formula	symmetry	case	method	remark	result
SiO2 (amorphous, 4.1 surface OH per nm²)	-	Cl atom (in a molecule with no bond to the surface; bonded to 3 F) of intact adsorbed ClF3, θ = 0.69 nm⁻²	r2SCAN on r2SCAN+rVV10 geometries	one small patch, and a learned potential made the glass; the surface is metastable, as it has a lower form	Bader charge of Cl (ground state) 1.30 e
4H-SiC	P63mc	interstitial H next to interstitial O, 4H polytype, charge 0, spin 1/2, about C1 symmetry, nucleus: C with 4 Si at 1.87 to 1.90 Å, 4.48 Å from the atom with the most spin	PBEsol on HSE06 geometries	this charge is never the stable one	isotropic ¹³C hyperfine coupling a 24.2 MHz; axial ¹³C hyperfine coupling b (A∥ = a + 2b) 0.92 MHz; net spin on the atom (in its Voronoi cell) 0.011 electrons
Si(001)-2x1:Cl	-	neutral N atom on Si's site, 2.36 nm² surface cell	r2SCAN+rVV10	this method missed its lab check; includes a rearrangement of the surface	segregation energy from the ninth atomic layer to the third atomic layer (between the dimer rows) (negative if favourable) 0.21 eV; segregation energy from the ninth atomic layer to the third atomic layer (under a dimer row) (negative if favourable) -0.48 eV; segregation energy from the ninth atomic layer to the fourth atomic layer (between the dimer rows) (negative if favourable) 0.16 eV; segregation energy from the ninth atomic layer to the fourth atomic layer (under a dimer row) (negative if favourable) -0.30 eV; segregation energy from the ninth atomic layer to the sixth atomic layer (negative if favourable) 0.01 eV
gas-phase oxidative addition of N2H4 to Ru(CO)3 to form Ru(NH2)2(CO)3	-	-	ωB97X-D3(BJ)	-	Hirshfeld charge on the Ru in the first reactant 0.20 e; N-N distance (reacting bond in the second reactant) 1.42 Å; N-N Mayer bond order (reacting bond in the second reactant) 1.08; Hirshfeld charge on the N at the reaction site in the second reactant -0.23 e